hexagonal perovskite BaNiO₃ by r2SCAN+U => magnetic moment 0.00 μ_B/atom
CsAlSiO4 (P63) by DFT (r2SCAN) => magnetic moment 0.00 μ_B/atom
Li₂Ca₃Rh₇ (R3̄m) by DFT (r2SCAN) (remark: the magnetic order is undecided) => magnetic moment 0.00 μ_B/atom
lanarkite (Pb₂O(SO₄)) by DFT (r2SCAN) => magnetic moment 0.00 μ_B/atom
KSrLaF₆ (Imm2) by DFT (r2SCAN) => magnetic moment 0.00 μ_B/atom
benitoite (BaTiSi₃O₉) by DFT (r2SCAN) => magnetic moment 0.00 μ_B/atom
Ra₂BaTiO₅ (Ima2) by DFT (r2SCAN) => magnetic moment 0.00 μ_B/atom
PrCo2Ga6 (P4/mmm) by DFT (r2SCAN) (remark: 4f moments left out) => magnetic moment 0.18 μ_B/atom